DFT results

Formula  Symmetry  Case  Theory  Remark  Result
InZnAgLi  F-43m, No. 216  -  HSE06  -  stiffness matrix element C44 49.74 GPa; ν_H 0.354
SnPd2Cu  Fm-3m, No. 225  -  WC  -  electronic DOS in a window of about ±0.2 eV centered on the Fermi energy 0.390 states/eV per atom; average Fermi velocity 9.031 10⁵ m/s
NiPtFe  I4mm, No. 107  under biaxial strain of +0.8% in the (110) plane  PET-OMat-S (machine-learned potential)  -  cell volume per atom 13 Å³/atom
Zn2GeSiN4  I-42m  -  PET-OMat-S (machine-learned potential)  -  stiffness matrix element C44 131.8 GPa; ν_H 0.254; polycrystalline P-wave velocity 7.678 km s⁻¹; aggregate shear-wave velocity V_S 4.407 km s⁻¹; elastic Debye temperature θ_D 654.2 K
YLuPBiO8  I-4m2, No. 119  -  LDA  -  theoretical band-gap energy 1.3 eV
LaSbS2F2  Pmn21  +1.5% biaxial strain in the (001) plane  r²SCAN  doubtful: two programs disagree under PBEsol  min. La–1NN distance 2.382 Å
In2AgTi2Zr  I4/mmm, No. 139  -  PET-OMat-S (machine-learned potential)  -  stiffness matrix element C44 70.09 GPa; ν_H 0.304; polycrystalline P-wave velocity 4.525 km s⁻¹; aggregate shear-wave velocity V_S 2.400 km s⁻¹; elastic Debye temperature θ_D 296.3 K
CdSnS2  P63mc  -  rVV10  -  heat of formation -0.6 eV atom⁻¹
La4AlGa3  Cm  -2% biaxial strain in the (001) plane  PBEsol  without LO-TO splitting  highest optical phonon frequency at Γ 304 cm^-1
TaGdBa2O6  Fm-3m, No. 225  in the Ba2ScTaO6 lattice  r²SCAN-L  -  largest on-site spin moment 6.696 Bohr magnetons
Cu3RhAl4  Cmmm  -  LDA  -  heat of formation -0.5 eV atom⁻¹
AlWNb  I4mm, No. 107  -  PBEsol  -  electronic DOS in a window of about ±0.2 eV centered on the Fermi energy 0.496 states/eV per atom; average Fermi velocity 3.968 10⁵ m/s; Hill-averaged shear modulus G_H 92.27 GPa; aggregate Young's modulus Y (VRH) 238.7 GPa; stiffness matrix element C11 288.8 GPa; stiffness matrix element C12 161.0 GPa
In2Zr3Si  P4/mmm, No. 123  -  PET-OMat-S (machine-learned potential)  -  stiffness matrix element C11 155.0 GPa; stiffness matrix element C12 60.81 GPa; stiffness matrix element C13 67.71 GPa; stiffness matrix element C33 162.4 GPa; stiffness matrix element C44 55.90 GPa
LaYH4  P4/mmm  1 + 1 superlattice  HISS  -  elastic Debye temperature θ_D 456.6 K
AgLuLi  P-62m, No. 189  -  HSE06  -  theoretical band-gap energy 0.0 eV
AgNa2AsO4  I-4, No. 82  -  PBEsol  -  heat of formation -1.3 eV atom⁻¹